DFT results

rocksaline WMgN$_{2}$, light: sun, lifetime: 1, gap: HSE06, bands: semilocal / HSE06, with r²SCAN's spin-orbit correction / computed bandgap of the PV cell absorber 1.55 eV
Ba8Zr3TiSe2S14 in Cmmm, light: sun, lifetime: 1, gap: HSE06, bands: semilocal / HSE06, with r²SCAN's spin-orbit correction / computed bandgap of the PV cell absorber 1.01 eV